First-principles data

Ba2TaS4 [I4/mmm, No. 139]; r2SCAN+rVV10; E_f: -1.94 eV per atom
Zr3N4 [Cmcm]; r²SCAN; ρ_calc: 6.38 g/cm^3; ΔE vs. competing phases: 31 meV atom⁻¹; cohesive energy of the solid: 6.94 eV per atom; vs lab value: Zr3N4 (cubic (c-Zr3N4), I-43d): density = 7.15 g/cm³
Tb2Ir2Hg [C2/c, No. 15], (101) slab; GGA-PBEsol; vacuum work function: 3.79 eV
Hg2Nb2O7 pyrochlore; HSE; HSE06 conduction-band complexity factor: 1; minimum eigenvalue of the electron effective mass tensor at the HSE06 level: 0.30 m₀; HSE06 conduction-band effective mass in the heavy-mass direction: 0.30 m₀; HSE06 minimum direct CB1–CB2 splitting near the CBM: 2.43 eV; assured n-type complexity factor calculated with the HSE06 hybrid functional: 1; assured m*_DOS,e (HSE06): 0.29 m₀
HfTi2C3 [Immm, No. 71]; GGA-PBEsol; net magnetization: 0.00 μB/atom
NaAlTe2 [I-42d, No. 122], (101) slab; r²SCAN; surface energy: 0.32 J/m2
CrN2 [P63/mmc], interstitial C; r²SCAN; effective volume of one added carbon atom: 13.0 Å^3; change in the cell's net magnetic moment due to a single carbon interstitial: 2 μB
AgCuHgSnSe4 [I-4, No. 82]; r2SCAN+rVV10; Young's modulus: 41 GPa
AgAsS [Pnma]; r2SCAN+rVV10; elongation of the Wulff polyhedron: 1.11; Wulff shape flatness: 1.041; fraction of the Wulff shape covered by the predominant {hkl} family: 23 %; area-averaged γ of the equilibrium crystal shape (ECS): 0.50 J/m2; nanoparticle formation energy (size 5 nm): -0.007 eV per atom
ordered AgGaSe0.5S1.5 [C2, No. 5], (11-1) slab; r²SCAN; surface energy: 0.43 J/m2
BiMg2O2(PO4) [Cmcm, No. 63]; r2SCAN+rVV10; incompressibility: 101 GPa
HfSi2O6 [C2/c, No. 15]; r²SCAN; calculated minimum direct band gap: 6.34 eV
ordered Zr0.125Ti0.875N [Fm-3m, No. 225], dilute Cl solute; r²SCAN; ΔH_sol(Cl on N site): 0.45 eV; ΔH_sol(Cl on N site) at saturation: 2.97 eV; relaxation volume of Cl on the N site: 12.3 Å^3
CrMo7S16 [P-6m2, No. 187]; r2SCAN+rVV10; max. atomic moment: 0.79 μB; spontaneous magnetization: 0.00 T; energy gain of the FM state over the most stable alternative spin configuration: -6 meV per magnetic atom
TmFe2Al [P63/mmc, No. 194], (10-10) slab; r²SCAN; vacuum work function: 3.48 eV
lanthanum zirconate (La2Zr2O7) [Fd-3m, No. 227], (110) slab; r2SCAN+rVV10; surface energy: 1.54 J/m2